crystal  space group  system  theory  result  lab value
In₂GaP₂As  I-4m2, No. 119  -  PBEsol  unit cell dimension a 4.090 Å; lattice parameter c 17.50 Å; calculated density 4.949 g/cm³; ⟨dNN⟩ 2.483 Å; average distance between Ga and its 4 nearest neighbours 2.408 Å  -
LiNbO3-type zinc tin trioxide  -  Cu_Zn, 1/8 substitution  PBEsol  unit cell dimension a 5.283 Å; lattice parameter c 14.02 Å; doped-site bond distance d_avg, averaged over the 3 nearest neighbours 2.030 Å; relative change in volume per atom -0.150 %  -
ZrSnS₄  P2/m, No. 10  -  PBE+D3(BJ)  unit cell dimension a 5.705 Å; length of lattice vector b 3.639 Å; lattice parameter c 6.404 Å; calculated density 4.227 g/cm³; ⟨dNN⟩ 2.555 Å; lattice parameter β (conventional cell) 91.96 °  -
ScTaB₄  Pmmm, No. 47  -  PBEsol  unit cell dimension a 3.085 Å; length of lattice vector b 3.357 Å; lattice parameter c 5.357 Å  -
MgCdZnO₃  Cm, No. 8  Al_Zn, 1/6 substitution  PBEsol  unit cell dimension a 11.09 Å; length of lattice vector b 3.305 Å; lattice parameter c 4.731 Å; doped-site bond distance d_avg, averaged over the 4 nearest neighbours 1.800 Å; relative change in volume per atom -0.443 %  -
NaI (sodium iodide)  Fm-3m, No. 225  -  r2SCAN  unit cell dimension a 6.446 Å; calculated density 3.717 g/cm³; ⟨dNN⟩ 3.223 Å; separation of the closest pair of atoms 3.223 Å  a = 6.5 Å, density 3.67 g/cm³ (nominal density)
R8 elemental silicon  -  Sb_Si (site 2 of 2), 1/32 substitution  PBE  unit cell dimension a 9.544 Å; lattice parameter c 5.687 Å; doped-site bond distance d_avg, averaged over the 4 nearest neighbours 2.637 Å; relative change in volume per atom 2.149 %  -
Cu3Au-type Pt₃Zn  -  -  PBEsol  unit cell dimension a 3.869 Å; calculated density 18.65 g/cm³; ⟨dNN⟩ 2.736 Å; separation of the closest pair of atoms 2.736 Å  a = 3.893 Å (L1_2, below about 800 C)
ZrSSe  C2/m  -  PBE+D3(BJ)  unit cell dimension a 13.35 Å; length of lattice vector b 3.686 Å; lattice parameter c 6.378 Å  -
BiTaTe₄  Pmn2₁, No. 31  -  PBEsol  unit cell dimension a 3.842 Å; length of lattice vector b 7.470 Å; lattice parameter c 12.85 Å; calculated density 8.110 g/cm³; ⟨dNN⟩ 2.811 Å; separation of the closest pair of atoms 2.690 Å  -
α-titanium aluminium carbide 312  -  -  PBE  unit cell dimension a 3.080 Å; lattice parameter c 18.66 Å  a = 3.07, c = 18.58 Å (polycrystal)
RuPt₄  I4/mmm, No. 139  -  PBE  unit cell dimension a 2.765 Å; lattice parameter c 19.86 Å; calculated density 19.27 g/cm³; ⟨dNN⟩ 2.732 Å; separation of the closest pair of atoms 2.710 Å  -
WTi₃Se₅Te₃  P3m1, No. 156  -  rVV10  unit cell dimension a 3.564 Å; lattice parameter c 26.55 Å; calculated density 6.284 g/cm³; ⟨dNN⟩ 2.667 Å; average distance between Te and its 3 nearest neighbours 2.781 Å  -
ordered Mg₀.₅Zn₀.₅WO₄  P2, No. 3  F_O (site 2 of 4), 1/16 substitution  PBE  unit cell dimension a 4.742 Å; length of lattice vector b 5.793 Å; lattice parameter c 5.041 Å; doped-site bond distance d_avg, averaged over the 3 nearest neighbours 2.191 Å; relative change in volume per atom 1.451 %  -
Nb₃As  Pm-3n, No. 223  Ge_As, 25% Ge doping  r2SCAN  unit cell dimension a 5.129 Å; doped-site bond distance d_avg, averaged over the 12 nearest neighbours 2.867 Å; relative change in volume per atom 0.319 %  -
ordered In₀.₄Al₀.₆P₀.₈As₀.₂  R3m, No. 160  -  PBEsol  unit cell dimension a 4.013 Å; lattice parameter c 49.13 Å; calculated density 3.704 g/cm³; ⟨dNN⟩ 2.404 Å; separation of the closest pair of atoms 2.354 Å  -